Within DFT-PBEsol, TaGaN2 in P3m1 is found to have a second-order elastic constant C13 of 134.0 GPa, a second-order elastic constant C33 of 409.8 GPa, a second-order elastic constant C44 of 40.11 GPa, a Drude ħω_p (rms average over x, y and z) of 4.037 eV, a basal-plane Drude plasma energy ħω_p of 3.772 eV and an intraband plasma energy for polarisation parallel to the c axis of 4.519 eV.